Within rSCAN, cubic RuWMo2 (Fm-3m) (on the lattice of NbWMo2) is found to have an average DOS within approximately ±0.2 eV of the Fermi level of 1.333 states/eV per atom and an average v_F of 3.603 10⁵ m/s.
Within DFT (PBEsol), rock salt titanium nitride (Fm-3m) (+1.5% uniaxial strain along [111], other dimensions held) is found to have an average DOS within approximately ±0.2 eV of the Fermi level of 0.412 states/eV per atom, an average v_F of 7.164 10⁵ m/s, a strain energy E_s of 3.349 meV/atom and a uniaxial stress σ (positive in tension) of 7.735 GPa.
trigonal Ge2Ga2S5 (P-3m1) was studied in DFT (LDA), where its average DOS within approximately ±0.2 eV of the Fermi level equals 0.134 states/eV per atom, its elastic modulus C11 equals 76.56 GPa, its elastic modulus C12 equals 97.41 GPa, its elastic modulus C13 equals 29.87 GPa, its elastic modulus C33 equals 65.68 GPa and its elastic modulus C44 equals 2.58 GPa.
rhombohedral Ti3V2CN4 (R3m) was studied in DFT (r2SCAN), where its average DOS within approximately ±0.2 eV of the Fermi level equals 0.476 states/eV per atom.
Within DFT (PBE), trigonal InAl2Sb3 (P3m1) (remark: doubtful) is found to have an average DOS within approximately ±0.2 eV of the Fermi level of 0.511 states/eV per atom.
orthorhombic WRuCuAl (Pmmm) was studied in WC, where its average DOS within approximately ±0.2 eV of the Fermi level equals 0.476 states/eV per atom and its average v_F equals 5.070 10⁵ m/s.
Within DFT (PBE), hexagonal Pd3Ge2 (P-6m2) (on the lattice of Ni3Ge2) is found to have an average DOS within approximately ±0.2 eV of the Fermi level of 0.315 states/eV per atom.
Within DFT (PBEsol), tetragonal copper iron selenide (P-42m) (remark: not the ground state) is found to have an average DOS within approximately ±0.2 eV of the Fermi level of 0.920 states/eV per atom, a spin polarization near the Fermi level of -16.81 %, a maximum local spin moment of 2.167 μB and a total energy with respect to the R-3m structure of -46.88 meV/atom.
Within BLYP, monoclinic Ta2W2Mo3 (C2/m) (-0.8% biaxial strain in the (001) plane) is found to have an average DOS within approximately ±0.2 eV of the Fermi level of 0.469 states/eV per atom.
KTiS2 (R-3m) (-1.5% biaxial strain in the (11-20) plane) was studied in DFT (PBEsol), where its average DOS within approximately ±0.2 eV of the Fermi level equals 0.479 states/eV per atom, its average v_F equals 2.105 10⁵ m/s, its spin polarization near the Fermi level equals 48.76 % and its maximum local spin moment equals 0.775 μB.
Within DFT (LDA), orthorhombic CoCdB2 (Amm2) (at 5 GPa) is found to have an average DOS within approximately ±0.2 eV of the Fermi level of 0.524 states/eV per atom and an average v_F of 3.052 10⁵ m/s.
orthorhombic Ag3Pd3AuSb (Pmmm) was studied in DFT (PBE), where its average DOS within approximately ±0.2 eV of the Fermi level equals 0.346 states/eV per atom.
Within DFT (LDA), cubic Co2CrGa (Fm-3m) is found to have an average DOS within approximately ±0.2 eV of the Fermi level of 1.092 states/eV per atom, an average v_F of 1.203 10⁵ m/s, a spin polarization near the Fermi level of 94.09 % and a maximum local spin moment of 1.621 μB.
CsCl-type MgLi was studied in LAK, where its average DOS within approximately ±0.2 eV of the Fermi level equals 0.381 states/eV per atom and its average v_F equals 9.715 10⁵ m/s.
Within rev-vdW-DF2, tetragonal Mg2Zn2SSeTe2 (P4mm) is found to have an average DOS within approximately ±0.2 eV of the Fermi level of 0.135 states/eV per atom.
Within DFT (PBEsol), tetragonal Zr2N (P4_2/mnm) is found to have an average DOS within approximately ±0.2 eV of the Fermi level of 0.500 states/eV per atom.
Within WC, a two-dimensional crystal of CuFeCl4 (+1% biaxial strain in its plane) is found to have an average DOS within approximately ±0.2 eV of the Fermi level of 0.530 states/eV per atom, a spin polarization near the Fermi level of -96.11 % and a maximum local spin moment of 3.702 μB.
orthorhombic TaTi3Si4 (Pmmm) (+4.5% biaxial strain in the (001) plane, other dimensions held) was studied in DFT (PBE), where its average DOS within approximately ±0.2 eV of the Fermi level equals 0.648 states/eV per atom.
Within RPBE, monoclinic SrCaAl4Si4 (P2/m) (-1% biaxial strain in the (001) plane) (remark: doubtful) is found to have an average DOS within approximately ±0.2 eV of the Fermi level of 0.092 states/eV per atom.
hexagonal WBiI (P-6m2) (at 1 GPa) was studied in DFT (LDA), where its average DOS within approximately ±0.2 eV of the Fermi level equals 0.940 states/eV per atom.
trigonal YbGeP2 (P3m1) (at 4 GPa) was studied in RPBE, where its average DOS within approximately ±0.2 eV of the Fermi level equals 0.813 states/eV per atom and its average v_F equals 2.698 10⁵ m/s.
Within vdW-DF-C09, tetragonal BaCaPd4P4 (I4/mmm) is found to have an average DOS within approximately ±0.2 eV of the Fermi level of 0.321 states/eV per atom.
NiAg3 (Pmm2) was studied in DFT (PBEsol), where its average DOS within approximately ±0.2 eV of the Fermi level equals 0.586 states/eV per atom.
Within revTPSS, tetragonal IrCoNiSi6 (I4mm) (at 6 GPa) is found to have an average DOS within approximately ±0.2 eV of the Fermi level of 0.282 states/eV per atom.